Simulation summary

bare Mo(110), MoF6 adsorbed on a full inhibitor layer of bis(dimethylamino)dimethylsilane (bound by SiMe2(NMe2)2 → SiC6H17N2* + ½ H2; 2.0 per nm²), less one molecule per cell,, 1.54 nm² cell
functional: r2SCAN+rVV10
shortest F–Mo distance between the molecule and the surface (F in the molecule, Mo in the surface): 2.17 angstrom
shortest Mo–Mo distance between the molecule and the surface: 2.42 angstrom
vertical distance of the precursor's Mo above the undisturbed layer's highest heavy atom: -2.7 angstrom
adsorbate net charge from Bader analysis: -2.36 e